DFT results

Within RPBE on rescaled rev-vdW-DF2 geometries, one N atom filling a single Si vacancy 0.4 Å beneath the Sc-terminated (010) facet of ScSi (axes c < a < b, N relaxes off the site) (remark: the same calculation in rev-vdW-DF2 missed its lab check on pure metals; run without spin, though it may be magnetic; a host atom moved far off its site) is found to have a substitution energy (N taken from gaseous NH3 minus 3/2 H2, Si returned to solid Si) of 1.37 eV and a segregation energy (from the like site 5.4 Å deep, negative if this site is favored) of -0.71 eV.